DFT results

According to PBEsol, NaLiLaBiSe$_4$ in Pm, monoclinic (superlattice with a 2 + 2 repeat) has a hole conductivity effective mass (directional harmonic mean) of 0.390 m_0.

According to HSE06, ordered Mg$_{0.5}$Cd$_{0.5}$At$_2$ in I-4, tetragonal (superlattice with a 1 + 1 repeat) has a hole conductivity effective mass (directional harmonic mean) of 0.742 m_0.

At the EV93 level, ZnInAsSe in R3m, rhombohedral shows a hole conductivity effective mass (directional harmonic mean) of 0.161 m_0.

At the LDA level, BaLiAs (barium lithium arsenide) in Cmcm, orthorhombic shows a hole conductivity effective mass (directional harmonic mean) of 0.366 m_0.

According to LDA+SOC, LaGaTe$_2$ (lanthanum gallium telluride) in Pmn2$_1$, orthorhombic has a hole conductivity effective mass (directional harmonic mean) of 0.405 m_0.

According to PBEsol, ordered Cs$_{0.5}$Rb$_{0.5}$Mg$_{0.5}$Cd$_{0.5}$Sb in Pm, monoclinic (superlattice with a 2 + 2 repeat) (remark: doubtful: the gap is so narrow that the bands may be inverted) has a hole conductivity effective mass (directional harmonic mean) of 0.394 m_0.

At the LDA level, ordered Ba$_{0.5}$Sr$_{0.5}$MgPH in P3m1, trigonal (superlattice with a 2 + 2 repeat) shows a hole conductivity effective mass (directional harmonic mean) of 0.543 m_0.

According to PBEsol, ScAlTe3 in Imm2 (1 + 1 superlattice) has a hole conductivity effective mass (directional harmonic mean) of 1.148 m_0.

At the PBEsol level, CsBaSb (cesium barium antimonide) in P4/nmm, tetragonal shows a hole conductivity effective mass (directional harmonic mean) of 0.835 m_0, a polycrystalline shear modulus in the Voigt-Reuss-Hill approximation of 5.14 GPa, an E$_{VRH}$ of 13.59 GPa, a C$_{11}$ of 22.36 GPa, a C$_{12}$ of 3.58 GPa and a C$_{13}$ of 10.37 GPa.

According to SCAN, YAgTe2 in P-3m1 has a hole conductivity effective mass (directional harmonic mean) of 0.248 m_0.

According to BLYP, Al$_2$NbVO$_8$ (aluminum niobium vanadium oxide) in Pmma, orthorhombic (superlattice with a 2 + 2 repeat) has a hole conductivity effective mass (directional harmonic mean) of 1.608 m_0.

According to PBEsol, Rb$_2$K$_2$AgAuP$_2$ in Pm, monoclinic (superlattice with a 2 + 2 repeat) (remark: doubtful) has a hole conductivity effective mass (directional harmonic mean) of 4.306 m_0.